DFT results

Within r²SCAN+rVV10, 4H-SiC(000-1) with one H on each top C atom, after adsorbing 8.1 H per nm² (simulation cell with a 0.98 nm² cross-section parallel to the surface) (remark: a rebuilt layer, which a real surface needn't reach; from a provisional projection; on the hexagonally stacked one of this polytype's two terraces) is found to have a ⟨ICOHP⟩ of intact Si–C back bonds before modification (lifted surface Si bearing 3 added H) of -7.27 eV and a mean ICOHP after surface treatment for the intact silicon–carbon back bonds of a lifted surface Si attached to 3 added H of -6.68 eV.